Ta_Zr–Sr_Zr in monoclinic zirconium(IV) oxide (space group P2₁/c) (0 charge state, S = 1/2, symmetry close to C1) was studied in r²SCAN on HSE06 geometries (remark: this charge is never the stable one), where its net spin on all the O atoms equals 1.01 electrons, its net spin on all the Sr atoms equals 0.02 electrons, its net spin on all the Ta atoms equals 0.00 electrons and its net spin on all the Zr atoms equals -0.03 electrons.